Calculated properties

r2SCAN run on near-interfacial O_i defect in a heterostructure of a-Al2O3 on bixbyite In2O3(001), 2.7 Å into the amorphous Al2O3 from interface 2, bonded to 1 Al + 1 In + 1 O at charge +2, bonded to 2 Al + 2 In at charge -2 (remark: one site in one model; one charge is only metastable; includes a wider rearrangement of the stack; the defect moves or rebonds away from this site; not converged with the cell's size; its depth differs with its charge; the same calculation in HSE06 missed its lab check) finished: EV-referenced ε(0/-2) of bixbyite In2O3 = 1.82 eV, EV-referenced ε(-1/-2) of bixbyite In2O3 = 2.00 eV